Crystal, Space group, Method, Result
Zn2AuInTe4, "Pmn2_1, no. 31", Boltzmann equation in r2SCAN, "relative coherence contribution to the lattice thermal conductivity at 300 K (BTE, r2SCAN) 13.16 %; ratio of κL in the most conductive direction to that in the least conductive at 300 K (Boltzmann transport, r²SCAN) 1.63; smallest eigenvalue of the κL tensor at 300 K (r2SCAN-BTE) 0.62 W m⁻¹ K⁻¹; mean ratio of phonon line width to phonon frequency at 300 K (DFT-BTE, r2SCAN) 4.62 %; average κL at 300 K (BTE, r2SCAN) 0.86 W m⁻¹ K⁻¹"
tetradymite-type Sb2Te2Se, R-3m, Boltzmann equation in r2SCAN+rVV10, "relative coherence contribution to the lattice thermal conductivity at 300 K (BTE, r2SCAN) 8.47 %; maximum-to-minimum directional phonon thermal conductivity ratio at 300 K from vdW-corrected r²SCAN 3.7; smallest eigenvalue of the κL tensor at 300 K (r2SCAN-BTE) 0.68 W m⁻¹ K⁻¹; mode-averaged phonon linewidth normalized by frequency at 300 K in r2SCAN with van der Waals corrections 3.4 %; average κL at 300 K (BTE, r2SCAN) 1.92 W m⁻¹ K⁻¹"